cubic copper (Cu) (Fm-3m, #225), substitutional-interstitial Al-O pair (Al on the Cu site), supercell of 108 sites, pair distance 3.24 Å, 3 shared host neighbours, O with 6 neighbouring Cu; r2SCAN meta-GGA; change in relaxation volume upon pair formation: 0.0 Å3; maximum host-atom displacement: 0.20 Å; Bader charge on Al: 1.69 e; nearest Al–Cu separation: 2.50 Å; displacement of Al from the ideal lattice site: 0.09 Å; Bader charge on O: -1.15 e
cubic iridium (Ir) (Fm-3m, #225), N-O pair, with N interstitial and O substituting off-center for Ir,, supercell of 108 sites, d(N–O) = 2.27 Å, no host neighbors in common, CN(N–Ir) = 3, CN(O–Ir) = 3; r2SCAN meta-GGA; change in relaxation volume upon pair formation: -1.9 Å3; maximum host-atom displacement: 0.18 Å; Bader charge on N: -0.71 e; nearest N–Ir separation: 1.88 Å; Bader charge on O: -0.78 e; nearest O–Ir separation: 1.98 Å
cubic aluminium (Al) (Fm-3m, #225), H_i-O_i defect pair, 108-site supercell, pair separation 2.64 Å, 1 common host neighbor, H coordinated by 4 Al and O by 4 Al; r2SCAN meta-GGA; change in relaxation volume upon pair formation: 0.1 Å3; maximum host-atom displacement: 0.25 Å; Bader charge on H: -1.13 e; nearest H–Al separation: 1.80 Å; Bader charge on O: -1.85 e; nearest O–Al separation: 1.86 Å
hexagonal elemental ruthenium (Ru) (P63/mmc, #194), Al–Al solute pair (both atoms on Ru lattice sites), 96-site cell, d_pair = 3.77 Å, site-to-site distance 3.79 Å, 4 host neighbors in common; r2SCAN meta-GGA; change in relaxation volume upon pair formation: 0.0 Å3; maximum host-atom displacement: 0.04 Å; Bader charge on Al: 2.00 e; nearest Al–Ru separation: 2.66 Å; displacement of Al from the ideal lattice site: 0.01 Å
Mo (Im-3m), Ti-H pair (Ti on Mo's site and interstitial H), 108-site supercell, 1.83 Å apart, sharing 2 host neighbours, H beside 3 Mo; r2SCAN meta-GGA; change in relaxation volume upon pair formation: -0.2 Å3; maximum host-atom displacement: 0.07 Å; Bader charge on Ti: 1.22 e; nearest Ti–Mo separation: 2.70 Å; displacement of Ti from the ideal lattice site: 0.07 Å; Bader charge on H: -0.57 e
RuAl (Pm-3m), O-O pair (interstitial O), CsCl type structure, 108-site supercell, 2.38 Å apart, sharing 1 host neighbour, each O beside 2 Al and 2 Ru; r2SCAN meta-GGA; change in relaxation volume upon pair formation: 0.8 Å3; maximum host-atom displacement: 0.36 Å; Bader charge on O: -1.40 e; nearest O–Al separation: 1.78 Å
NiAl (Pm-3m), O-O pair (O off-centre on a vacant Ni site), CsCl type structure, 108-site supercell, 2.36 Å apart, on lattice sites 2.86 Å apart, sharing 2 host neighbours, one O beside 4 Al, one O beside 4 Al and 1 Ni; r2SCAN meta-GGA; change in relaxation volume upon pair formation: -0.9 Å3; maximum host-atom displacement: 0.35 Å; net Bader charge of oxygen, the lower of its 2 different values: -1.77 e; higher of the 2 distinct O Bader charges: -1.69 e; shortest O-Al interatomic distance, lower of 2 distinct values: 1.87 Å; d_min(O–Al), higher of 2 distinct values: 1.90 Å
cubic elemental rhodium (Rh) (Fm-3m, #225), O–O interstitial–interstitial complex, 108-site cell, d(O–O) = 2.65 Å, 1 host neighbor in common, CN(O–Rh) = 4 for each; r2SCAN meta-GGA; change in relaxation volume upon pair formation: -0.2 Å3; maximum host-atom displacement: 0.41 Å; Bader charge on O: -0.85 e; nearest O–Rh separation: 1.91 Å